Calculated properties

crystal, symmetry, case, theory, result
SnGe5P6, "Cm, monoclinic", external pressure of 6 GPa, SCAN+rVV10, "near-Fermi-level density of states (DOS, window half-width ≈ 0.4 eV) 0.091 states/eV per atom"
TiCo5S6, P-31m, -, DFT (r2SCAN), "near-Fermi-level density of states (DOS, window half-width ≈ 0.4 eV) 0.725 states/eV per atom; maximum zone-centre vibrational frequency of the computational cell 398.3 cm^-1"